First-principles data

the second transition state in the aqueous cleavage of the Si-O bond of Si-OH at a corner of the cube Si8O12, whose other corners bear H (a cluster model of SiO2) by HF2⁻, 3 further explicit waters, etchant at 1 mol/L, associative path; at this point: 2 H transfers by B3LYP-D4/C-PCM -> Si–O_LG distance (LG: leaving group) 1.711 Å, magnitude of the imaginary vibrational frequency 611 cm^-1